Simulation summary

niobium telluride (Nb$_{5}$Te$_{4}$) [I4/m] | HSEsol | theoretical band gap: 0.00 eV
Li3ZnSc8Ni4 [I4/mmm] | GAM | theoretical band gap: 0.00 eV
scandium iron silicide (Sc$_{2}$Fe$_{3}$Si) [P6$_{3}$/mmc], (10-10) face, t$_{film}$ = 12.7 Å | DFT (r2SCAN) | theoretical band gap: 0.00 eV
MoAs2 [P21] | DFT (r2SCAN) | theoretical band gap: 0.00 eV; vs experiment: MoAs2 (C2/m): band gap 0 eV (a metal, no gap)
vacancy-ordered double perovskite Cs$_{2}$HfBr$_{6}$ [Fm-3m] | DFT-LDA | theoretical band gap: 3.20 eV
Ru$_{4}$Ir$_{4}$Co intermetallic, (100) film, thickness ≈ 8 Å, indices referred to the ordered cell, Cu substituted for the outermost Ir | DFT (PBEsol) | theoretical band gap: 0.00 eV
As1 Be2 P1 Sr1 [I4mm] | hybrid DFT (HSE06) | theoretical band gap: 1.29 eV
silver manganese tin bromide (Ag$_{2}$MnSnBr$_{6}$) [R-3] | hybrid DFT (HSE06) | theoretical band gap: 3.21 eV
brookite TiO2 [Pbca] | HSE12s | theoretical band gap: 4.20 eV; vs experiment: band gap 3.0 eV (brookite)
Cu4Sn3Bi [Pmm2] | hybrid DFT (HSE06) | theoretical band gap: 0.00 eV
Pd$_{10}$ZnAg intermetallic [C2/m] | hybrid DFT (HSE06) | theoretical band gap: 0.00 eV
Ga2SeS [Pm], sheet, 2 layers | HSE12s | theoretical band gap: 2.60 eV
Pd$_{5}$Zn$_{6}$ intermetallic [C2/m] | DFT (r2SCAN) | theoretical band gap: 0.00 eV
magnesium titanium oxide (MgTiO$_{3}$) [P-1], (100) face, t$_{film}$ = 10.0 Å | hybrid DFT (HSE06) | theoretical band gap: 5.22 eV; vs experiment: bulk MgTiO3 (R-3): band gap 3.7 eV (298 K)
ruthenium iron phosphide (RuFeP$_{4}$) [P2/m] | DFT (r2SCAN) | theoretical band gap: 0.48 eV
CaRhPtGa$_{2}$ intermetallic [P4/nmm], (100) face, t$_{film}$ = 8.5 Å | hybrid DFT (HSE06) | theoretical band gap: 0.00 eV
(010) C1 K1 N1 Se1 surface [Pbcm], t$_{film}$ = 10.0 Å | HSE06@PBE | theoretical band gap: 4.60 eV
N1 Si1 Zr3 [Cmcm] | r2SCAN+SOC | theoretical band gap: 0.00 eV
(100) Br1 H1 S1 Tl2 surface [P2$_{1}$/m], t$_{film}$ = 12.0 Å | N12 | theoretical band gap: 2.15 eV
zirconium palladium platinum germanide (Zr$_{4}$Pd$_{3}$PtGe$_{4}$) [Pm] | DFT (PBEsol) | theoretical band gap: 0.00 eV
La2 Lu2 S1 Se1 Te2 [P2/m] | HSEsol | theoretical band gap: 0.00 eV
indium aluminum gallium phosphide (In$_{6}$Al$_{3}$GaP$_{10}$) [C2] | evGW0@r2SCAN | theoretical band gap: 2.02 eV
MoRuGe [P-6m2] | HSEsol+SOC | theoretical band gap: 0.00 eV
Pt$_{2}$Cu intermetallic [I4/mmm], (001) face, t$_{film}$ = 11.2 Å | hybrid DFT (HSE06) | theoretical band gap: 0.00 eV